Simulation summary

an isolated pair of neutral Br and Hg atoms, lowest electronic state found, relative to the separate atoms by scalar-relativistic CCSD(T) (remark: not checked against measurements) => interaction energy at a separation of 1.8 Å 6.495 eV, interaction energy at a separation of 2 Å 1.879 eV, interaction energy at a separation of 2.2 Å 0.009 eV, interaction energy at a separation of 2.4 Å -0.607 eV
isolated system of one neutral scandium atom and one neutral osmium atom, lowest-energy electronic solution found, vs. two non-interacting atoms by scalar-relativistic ωB97M-V (remark: not checked against measurements) => interaction energy at a separation of 0.3 Å 9009.5 eV, interaction energy at a separation of 0.35 Å 6027.4 eV, interaction energy at a separation of 0.4 Å 4132.3 eV, interaction energy at a separation of 0.45 Å 2895.9 eV, interaction energy at a separation of 0.5 Å 2081.3 eV, interaction energy at a separation of 0.6 Å 1145.8 eV
isolated system of one neutral cobalt atom and one neutral gold atom, lowest-energy electronic solution found, vs. two non-interacting atoms by scalar-relativistic CCSD(T) (remark: not checked against measurements) => interaction energy at a separation of 1.4 Å 26.74 eV, interaction energy at a separation of 2.2 Å -1.454 eV
isolated system of one neutral manganese atom and one neutral rhodium atom, lowest-energy electronic solution found, vs. two non-interacting atoms by scalar-relativistic r2SCAN (remark: not checked against measurements) => interaction energy at a separation of 0.6 Å 996.9 eV, interaction energy at a separation of 0.7 Å 539.6 eV, interaction energy at a separation of 0.8 Å 304.1 eV, interaction energy at a separation of 0.9 Å 178.0 eV, interaction energy at a separation of 1 Å 106.4 eV, interaction energy at a separation of 1.1 Å 63.40 eV
an isolated pair of neutral Zr and Ru atoms, lowest electronic state found, relative to the separate atoms by scalar-relativistic CCSD(T) (remark: not checked against measurements; less sure, as one determinant describes the pair poorly) => interaction energy at a separation of 1.6 Å 0.283 eV
isolated system of one neutral helium atom and one neutral krypton atom, lowest-energy electronic solution found, vs. two non-interacting atoms by scalar-relativistic LDA (remark: the same calculation in r2SCAN missed its lab check on noble gases' repulsion below 80 eV) => interaction energy at a separation of 1.3 Å 9.481 eV, interaction energy at a separation of 1.4 Å 6.832 eV, interaction energy at a separation of 1.5 Å 4.877 eV, interaction energy at a separation of 1.6 Å 3.445 eV, interaction energy at a separation of 1.8 Å 1.662 eV, interaction energy at a separation of 2 Å 0.760 eV
homonuclear pair of neutral helium atoms in isolation, lowest-energy electronic solution found, vs. two non-interacting atoms by scalar-relativistic ωB97M-V (remark: the same calculation in r2SCAN missed its lab check on noble gases' repulsion below 80 eV) => interaction energy at a separation of 1.2 Å 1.759 eV, interaction energy at a separation of 1.3 Å 1.160 eV, interaction energy at a separation of 1.4 Å 0.760 eV, interaction energy at a separation of 1.5 Å 0.495 eV, interaction energy at a separation of 1.6 Å 0.319 eV, interaction energy at a separation of 1.8 Å 0.130 eV
an isolated pair of neutral Hf and Os atoms, lowest electronic state found, relative to the separate atoms by scalar-relativistic ωB97M-V (remark: not checked against measurements; lacks spin-orbit coupling, which matters here) => interaction energy at a separation of 1.1 Å 157.0 eV, interaction energy at a separation of 1.2 Å 93.04 eV, interaction energy at a separation of 1.3 Å 54.09 eV, interaction energy at a separation of 1.4 Å 30.18 eV, interaction energy at a separation of 1.5 Å 15.58 eV, interaction energy at a separation of 1.6 Å 6.817 eV
an isolated pair of neutral Al and Ar atoms, lowest electronic state found, relative to the separate atoms by scalar-relativistic MP2 (remark: not checked against measurements) => interaction energy at a separation of 0.125 Å 11709.7 eV, interaction energy at a separation of 0.15 Å 8560.4 eV, interaction energy at a separation of 0.2 Å 4957.5 eV, interaction energy at a separation of 0.25 Å 3116.7 eV, interaction energy at a separation of 0.35 Å 1520.3 eV, interaction energy at a separation of 0.4 Å 1134.5 eV
isolated system of one neutral iron atom and one neutral lutetium atom, lowest-energy electronic solution found, vs. two non-interacting atoms by scalar-relativistic ωB97M-V (remark: not checked against measurements) => interaction energy at a separation of 0.3 Å 10128.8 eV, interaction energy at a separation of 0.35 Å 6716.5 eV, interaction energy at a separation of 0.4 Å 4532.6 eV, interaction energy at a separation of 0.45 Å 3134.3 eV, interaction energy at a separation of 0.5 Å 2227.9 eV, interaction energy at a separation of 0.6 Å 1192.8 eV
isolated system of one neutral scandium atom and one neutral tellurium atom, lowest-energy electronic solution found, vs. two non-interacting atoms by scalar-relativistic ωB97M-V (remark: not checked against measurements) => interaction energy at a separation of 1.2 Å 81.31 eV, interaction energy at a separation of 1.3 Å 55.01 eV, interaction energy at a separation of 1.4 Å 37.34 eV, interaction energy at a separation of 1.5 Å 25.26 eV, interaction energy at a separation of 1.6 Å 16.43 eV, interaction energy at a separation of 1.8 Å 5.645 eV
homonuclear pair of neutral mercury atoms in isolation, lowest-energy electronic solution found, vs. two non-interacting atoms by scalar-relativistic PBE0 (remark: not checked against measurements) => interaction energy at a separation of 0.45 Å 8303.7 eV, interaction energy at a separation of 0.5 Å 5780.1 eV, interaction energy at a separation of 0.6 Å 3044.1 eV, interaction energy at a separation of 0.7 Å 1724.4 eV, interaction energy at a separation of 0.8 Å 1019.7 eV, interaction energy at a separation of 0.9 Å 625.2 eV
isolated system of one neutral phosphorus atom and one neutral vanadium atom, lowest-energy electronic solution found, vs. two non-interacting atoms by scalar-relativistic LDA (remark: not checked against measurements) => interaction energy at a separation of 1.6 Å -0.418 eV, interaction energy at a separation of 1.8 Å -3.469 eV, interaction energy at a separation of 2 Å -4.236 eV
isolated system of one neutral molybdenum atom and one neutral iodine atom, lowest-energy electronic solution found, vs. two non-interacting atoms by scalar-relativistic LDA (remark: not checked against measurements) => interaction energy at a separation of 0.8 Å 628.2 eV, interaction energy at a separation of 0.9 Å 398.9 eV, interaction energy at a separation of 1 Å 261.8 eV, interaction energy at a separation of 1.1 Å 174.2 eV, interaction energy at a separation of 1.2 Å 116.3 eV, interaction energy at a separation of 1.3 Å 77.85 eV
isolated system of one neutral sodium atom and one neutral vanadium atom, lowest-energy electronic solution found, vs. two non-interacting atoms by scalar-relativistic MP2 (remark: not checked against measurements) => interaction energy at a separation of 0.15 Å 8954.9 eV, interaction energy at a separation of 0.2 Å 5116.2 eV, interaction energy at a separation of 0.25 Å 3199.0 eV, interaction energy at a separation of 0.3 Å 2158.0 eV, interaction energy at a separation of 0.35 Å 1533.0 eV, interaction energy at a separation of 0.4 Å 1079.2 eV
isolated system of one neutral chromium atom and one neutral lutetium atom, lowest-energy electronic solution found, vs. two non-interacting atoms by scalar-relativistic CCSD(T) (remark: not checked against measurements) => interaction energy at a separation of 1.5 Å 10.29 eV, interaction energy at a separation of 1.8 Å 2.084 eV, interaction energy at a separation of 2.2 Å -0.058 eV, interaction energy at a separation of 2.4 Å -0.498 eV
an isolated pair of neutral Mg and Cu atoms, lowest electronic state found, relative to the separate atoms by scalar-relativistic LDA (remark: not checked against measurements) => interaction energy at a separation of 1.6 Å 2.842 eV, interaction energy at a separation of 1.8 Å 0.318 eV, interaction energy at a separation of 2 Å -0.856 eV, interaction energy at a separation of 2.2 Å -1.320 eV
an isolated pair of neutral V and Br atoms, lowest electronic state found, relative to the separate atoms by scalar-relativistic Hartree-Fock (remark: not checked against measurements) => interaction energy at a separation of 0.6 Å 767.8 eV, interaction energy at a separation of 0.7 Å 474.0 eV, interaction energy at a separation of 0.8 Å 301.1 eV, interaction energy at a separation of 0.9 Å 191.8 eV, interaction energy at a separation of 1 Å 122.8 eV, interaction energy at a separation of 1.1 Å 79.27 eV
isolated system of one neutral scandium atom and one neutral strontium atom, lowest-energy electronic solution found, vs. two non-interacting atoms by scalar-relativistic CCSD(T) (remark: not checked against measurements) => interaction energy at a separation of 1.5 Å 21.92 eV, interaction energy at a separation of 1.6 Å 15.60 eV, interaction energy at a separation of 1.8 Å 8.200 eV, interaction energy at a separation of 2.6 Å 1.250 eV, interaction energy at a separation of 3 Å 0.634 eV
an isolated pair of neutral K and Y atoms, lowest electronic state found, relative to the separate atoms by scalar-relativistic r2SCAN (remark: not checked against measurements) => interaction energy at a separation of 0.6 Å 786.3 eV, interaction energy at a separation of 0.7 Å 493.6 eV, interaction energy at a separation of 0.8 Å 319.7 eV, interaction energy at a separation of 0.9 Å 209.1 eV, interaction energy at a separation of 1 Å 138.6 eV, interaction energy at a separation of 1.1 Å 94.66 eV
an isolated pair of neutral Na and Ag atoms, lowest electronic state found, relative to the separate atoms by scalar-relativistic LDA (remark: not checked against measurements) => interaction energy at a separation of 0.2 Å 9465.4 eV, interaction energy at a separation of 0.25 Å 5810.6 eV, interaction energy at a separation of 0.3 Å 3805.0 eV, interaction energy at a separation of 0.35 Å 2637.8 eV, interaction energy at a separation of 0.4 Å 1897.5 eV, interaction energy at a separation of 0.45 Å 1374.6 eV
isolated system of one neutral chlorine atom and one neutral lanthanum atom, lowest-energy electronic solution found, vs. two non-interacting atoms by scalar-relativistic r2SCAN (remark: not checked against measurements) => interaction energy at a separation of 0.25 Å 9845.3 eV, interaction energy at a separation of 0.3 Å 6441.4 eV, interaction energy at a separation of 0.35 Å 4332.2 eV, interaction energy at a separation of 0.4 Å 3037.9 eV, interaction energy at a separation of 0.45 Å 2207.3 eV, interaction energy at a separation of 0.5 Å 1647.4 eV
an isolated pair of neutral Mg and I atoms, lowest electronic state found, relative to the separate atoms by scalar-relativistic r2SCAN (remark: not checked against measurements) => interaction energy at a separation of 0.2 Å 11143.3 eV, interaction energy at a separation of 0.25 Å 6876.7 eV, interaction energy at a separation of 0.3 Å 4581.3 eV, interaction energy at a separation of 0.35 Å 3192.4 eV, interaction energy at a separation of 0.4 Å 2260.8 eV, interaction energy at a separation of 0.45 Å 1635.7 eV
isolated system of one neutral iodine atom and one neutral mercury atom, lowest-energy electronic solution found, vs. two non-interacting atoms by scalar-relativistic LDA (remark: not checked against measurements) => interaction energy at a separation of 0.4 Å 8992.7 eV, interaction energy at a separation of 0.45 Å 6299.3 eV, interaction energy at a separation of 0.5 Å 4570.7 eV, interaction energy at a separation of 0.6 Å 2565.9 eV, interaction energy at a separation of 0.7 Å 1488.4 eV, interaction energy at a separation of 0.8 Å 899.2 eV